Computed values

Crystal & Space group & Theory & Lowest zone-center optical phonon frequency (negative if imaginary) [cm⁻¹] \\
\hline
BaScIrO6 & P312 & PBEsol & 83.48 \\
Ba2ZnAl2 & Immm & PBEsol & 50.04 \\
ZrTiNbN$_3$ (zirconium titanium niobium nitride) & #107 & PBEsol & 155.8 \\
Y$_3$RuAl$_3$Sn$_2$ intermetallic & #189 & PET-MAD-S 1.6 (machine-learned potential) & 108.1 \\
Hf$_4$Se (hafnium selenide) & #122 & PBEsol & 75.15 \\
Rh$_2$Ni intermetallic & #164 & PBEsol & 75.66 \\
RhZn$_2$Ga intermetallic & #194 & PET-OMat-S (machine-learned potential) & 64.60 \\
Ta3W4Mo & P4/mmm & PET-OMAD-S (machine-learned potential) & 54.67 \\